DFT results

[SOGGA] BaCaF2 (No. 166): shear modulus (VRH average) = 18.01 GPa, VRH Young's modulus = 47.20 GPa, elastic constant C11 = 66.77 GPa, elastic constant C12 = 29.90 GPa, elastic constant C13 = 27.32 GPa, elastic constant C33 = 70.83 GPa
[MACE-MPA-0 (machine-learned potential)] HfSn3Zr4N2 (No. 69): shear modulus (VRH average) = 36.55 GPa, VRH Young's modulus = 96.60 GPa, Poisson's ratio (Voigt–Reuss–Hill average) = 0.322, longitudinal wave velocity of the polycrystalline aggregate = 4.252 km s⁻¹, transverse elastic wave velocity in the polycrystal = 2.181 km s⁻¹, Debye temperature derived from elastic moduli = 267.7 K
[SevenNet-0 (machine-learned potential)] PtIr3Ge2Si2 (No. 38): shear modulus (VRH average) = 35.78 GPa, VRH Young's modulus = 101.0 GPa, Poisson's ratio (Voigt–Reuss–Hill average) = 0.411, longitudinal wave velocity of the polycrystalline aggregate = 4.176 km s⁻¹, transverse elastic wave velocity in the polycrystal = 1.621 km s⁻¹, Debye temperature derived from elastic moduli = 222.7 K
[PET-OMat-S (machine-learned potential)] Mg3ZrIr4 (No. 229): shear modulus (VRH average) = 78.86 GPa, VRH Young's modulus = 203.2 GPa, elastic constant C11 = 241.6 GPa, elastic constant C12 = 119.5 GPa, elastic constant C44 = 93.64 GPa, Poisson's ratio (Voigt–Reuss–Hill average) = 0.289
[SevenNet-0 (machine-learned potential)] Rb4H2O2BrCl (No. 6): shear modulus (VRH average) = 6.80 GPa, VRH Young's modulus = 17.67 GPa, max. Γ phonon freq. (computed cell) = 3720 cm^-1, alloy formation enthalpy from the P21/m parent compounds Rb2HOBr and Rb2HOCl = 1.631 meV/atom, Poisson's ratio (Voigt–Reuss–Hill average) = 0.298, longitudinal wave velocity of the polycrystalline aggregate = 2.787 km s⁻¹
[PET-OMat-S (machine-learned potential)] Ga2TeSSe (No. 9): shear modulus (VRH average) = 14.37 GPa, VRH Young's modulus = 35.67 GPa, max. Γ phonon freq. (computed cell) = 326.1 cm^-1, Poisson's ratio (Voigt–Reuss–Hill average) = 0.241, longitudinal wave velocity of the polycrystalline aggregate = 3.179 km s⁻¹, transverse elastic wave velocity in the polycrystal = 1.858 km s⁻¹
[LDA] Rb2HCl (No. 123): shear modulus (VRH average) = 9.66 GPa, VRH Young's modulus = 24.76 GPa, max. Γ phonon freq. (computed cell) = 441.1 cm^-1, alloy formation enthalpy from the Fm-3m parent compounds RbCl and RbH = 29.88 meV/atom, Poisson's ratio (Voigt–Reuss–Hill average) = 0.281, longitudinal wave velocity of the polycrystalline aggregate = 3.333 km s⁻¹
[MACE-MPA-0 (machine-learned potential)] WRuCu2 (No. 139): shear modulus (VRH average) = 75.01 GPa, VRH Young's modulus = 203.6 GPa, elastic constant C11 = 334.3 GPa, elastic constant C12 = 286.3 GPa, elastic constant C13 = 171.3 GPa, elastic constant C33 = 273.7 GPa
[PBEsol] CsBaCO3F (P-6m2): shear modulus (VRH average) = 17.02 GPa, VRH Young's modulus = 44.86 GPa, elastic constant C11 = 70.58 GPa, elastic constant C12 = 34.01 GPa, elastic constant C13 = 20.66 GPa
[PET-OMat-S (machine-learned potential)] Ca2PtRh3 (No. 166): shear modulus (VRH average) = 59.18 GPa, VRH Young's modulus = 153.9 GPa, elastic constant C11 = 205.5 GPa, elastic constant C12 = 90.11 GPa, elastic constant C13 = 85.79 GPa, elastic constant C33 = 222.0 GPa
[PET-MAD-S 1.6 (machine-learned potential)] Pb3MgS3Se (No. 160): shear modulus (VRH average) = 27.76 GPa, VRH Young's modulus = 71.84 GPa, elastic constant C11 = 85.10 GPa, elastic constant C12 = 39.36 GPa, elastic constant C13 = 45.04 GPa, elastic constant C33 = 95.75 GPa
[PET-OMAD-S (machine-learned potential)] Ir3Pb2Al (No. 123): shear modulus (VRH average) = 26.70 GPa, VRH Young's modulus = 76.00 GPa, elastic constant C11 = 278.7 GPa, elastic constant C12 = 108.0 GPa, elastic constant C13 = 121.1 GPa, elastic constant C33 = 231.6 GPa
[SevenNet-l3i5 (machine-learned potential)] YScCd (I4mm): shear modulus (VRH average) = 15.53 GPa, VRH Young's modulus = 41.42 GPa, elastic constant C11 = 58.01 GPa, elastic constant C12 = 30.88 GPa, elastic constant C13 = 36.48 GPa, elastic constant C33 = 50.02 GPa
[PBEsol] AcLu3O6 (Cm): shear modulus (VRH average) = 49.49 GPa, VRH Young's modulus = 133.2 GPa, max. Γ phonon freq. (computed cell) = 602.5 cm^-1, alloy formation enthalpy from the P-3m1 parent compounds Ac2O3 and Lu2O3 = 38.27 meV/atom, Poisson's ratio (Voigt–Reuss–Hill average) = 0.345, longitudinal wave velocity of the polycrystalline aggregate = 4.554 km s⁻¹
[PET-MAD-S 1.6 (machine-learned potential)] SrCuSn (P63/mmc): shear modulus (VRH average) = 17.51 GPa, VRH Young's modulus = 46.32 GPa, elastic constant C11 = 76.01 GPa, elastic constant C12 = 50.97 GPa, elastic constant C13 = 28.82 GPa, elastic constant C33 = 47.31 GPa
[PET-OMat-S (machine-learned potential)] ZrRuAu2 (No. 123): shear modulus (VRH average) = 71.20 GPa, VRH Young's modulus = 188.4 GPa, elastic constant C11 = 254.0 GPa, elastic constant C12 = 147.6 GPa, elastic constant C13 = 139.7 GPa, elastic constant C33 = 235.3 GPa
[MACE-MPA-0 (machine-learned potential)] VPd2 (No. 63): shear modulus (VRH average) = 54.71 GPa, VRH Young's modulus = 147.1 GPa, Poisson's ratio (Voigt–Reuss–Hill average) = 0.344, longitudinal wave velocity of the polycrystalline aggregate = 4.825 km s⁻¹, transverse elastic wave velocity in the polycrystal = 2.351 km s⁻¹, Debye temperature derived from elastic moduli = 320.6 K
[PBEsol] SiGe (No. 51): shear modulus (VRH average) = 56.26 GPa, VRH Young's modulus = 137.1 GPa, relative energy vs. the sphalerite-type polymorph = -4.31 meV/atom, Poisson's ratio (Voigt–Reuss–Hill average) = 0.218, empirically estimated Vickers hardness = 8.495 GPa
[PBEsol] Cu3PSSe3 (Cm): shear modulus (VRH average) = 30.81 GPa, VRH Young's modulus = 81.93 GPa, Poisson's ratio (Voigt–Reuss–Hill average) = 0.330, longitudinal wave velocity of the polycrystalline aggregate = 4.774 km s⁻¹, transverse elastic wave velocity in the polycrystal = 2.406 km s⁻¹, Debye temperature derived from elastic moduli = 300.3 K
[MACE-MPA-0 (machine-learned potential)] LaZn2Al2 (P4/mmm): shear modulus (VRH average) = 44.92 GPa, VRH Young's modulus = 109.4 GPa, elastic constant C11 = 109.0 GPa, elastic constant C12 = 31.78 GPa, elastic constant C13 = 45.31 GPa, elastic constant C33 = 121.3 GPa
[PBEsol] Li2ZnSnS4 (I-42m): shear modulus (VRH average) = 18.61 GPa, VRH Young's modulus = 49.09 GPa, elastic constant C11 = 63.50 GPa, elastic constant C12 = 46.54 GPa, elastic constant C13 = 33.35 GPa
[PBEsol] CuGa2S3Br (No. 8): shear modulus (VRH average) = 24.90 GPa, VRH Young's modulus = 63.25 GPa, Poisson's ratio (Voigt–Reuss–Hill average) = 0.270, longitudinal wave velocity of the polycrystalline aggregate = 4.309 km s⁻¹, transverse elastic wave velocity in the polycrystal = 2.418 km s⁻¹, Debye temperature derived from elastic moduli = 289.8 K
[PBEsol] Sc2Cu2S2TeSe (No. 8): shear modulus (VRH average) = 32.11 GPa, VRH Young's modulus = 82.56 GPa, max. Γ phonon freq. (computed cell) = 311.2 cm^-1, alloy formation enthalpy from the C2/m parent compounds ScCuSSe and ScCuSTe = 11.69 meV/atom, Poisson's ratio (Voigt–Reuss–Hill average) = 0.285, longitudinal wave velocity of the polycrystalline aggregate = 4.595 km s⁻¹
[PET-OMat-S (machine-learned potential)] V3Zn6Al2Ga (No. 12): shear modulus (VRH average) = 70.81 GPa, VRH Young's modulus = 176.6 GPa, max. Γ phonon freq. (computed cell) = 321.4 cm^-1, alloy formation enthalpy from the P4/mmm parent compounds VZn2Ga and VZn2Al = 0.978 meV/atom, Poisson's ratio (Voigt–Reuss–Hill average) = 0.247, longitudinal wave velocity of the polycrystalline aggregate = 5.681 km s⁻¹
[PET-OMat-S (machine-learned potential)] SrPtSi2 (No. 166): shear modulus (VRH average) = 23.47 GPa, VRH Young's modulus = 63.99 GPa, elastic constant C11 = 159.0 GPa, elastic constant C12 = 105.8 GPa, elastic constant C13 = 39.00 GPa, elastic constant C33 = 85.22 GPa
[PET-OMat-S (machine-learned potential)] Ba2FeH6 (No. 225): shear modulus (VRH average) = 21.61 GPa, VRH Young's modulus = 55.20 GPa, elastic constant C11 = 78.44 GPa, elastic constant C12 = 22.64 GPa, elastic constant C44 = 18.20 GPa, Poisson's ratio (Voigt–Reuss–Hill average) = 0.277
[PBEsol] Rb2LiOCl (P4/mmm): shear modulus (VRH average) = 16.32 GPa, VRH Young's modulus = 40.99 GPa, elastic constant C11 = 58.04 GPa, elastic constant C12 = 13.08 GPa, elastic constant C13 = 7.92 GPa
[SevenNet-0+D3(BJ) (machine-learned potential)] BaCaSe2O6 (No. 148): shear modulus (VRH average) = 21.54 GPa, VRH Young's modulus = 56.74 GPa, elastic constant C11 = 102.5 GPa, elastic constant C12 = 46.21 GPa, elastic constant C13 = 37.91 GPa, elastic constant C33 = 51.77 GPa
[PET-MAD-S 1.6 (machine-learned potential)] K2LiP (No. 160) (remark: doubtful: it relaxed to a cell whose proportions differ from the given one's by over 8%): shear modulus (VRH average) = 10.06 GPa, VRH Young's modulus = 23.77 GPa, elastic constant C11 = 42.22 GPa, elastic constant C12 = 14.45 GPa, elastic constant C13 = 3.90 GPa, elastic constant C33 = 10.92 GPa
[PET-MAD-S 1.6+D3(BJ) (machine-learned potential)] Li2CaMgBr6 (No. 146): shear modulus (VRH average) = 15.97 GPa, VRH Young's modulus = 39.62 GPa, elastic constant C11 = 45.26 GPa, elastic constant C12 = 15.85 GPa, elastic constant C13 = 13.55 GPa, elastic constant C33 = 53.00 GPa
[PET-MAD-S 1.6 (machine-learned potential)] SrPt3Tl2 (No. 191): shear modulus (VRH average) = 36.98 GPa, VRH Young's modulus = 99.13 GPa, elastic constant C11 = 134.7 GPa, elastic constant C12 = 61.28 GPa, elastic constant C13 = 91.65 GPa, elastic constant C33 = 225.2 GPa
[SevenNet-0 (machine-learned potential)] BeCdGe2Bi4 (No. 82): shear modulus (VRH average) = 5.79 GPa, VRH Young's modulus = 16.49 GPa, elastic constant C11 = 42.52 GPa, elastic constant C12 = 34.31 GPa, elastic constant C13 = 32.30 GPa, elastic constant C33 = 41.44 GPa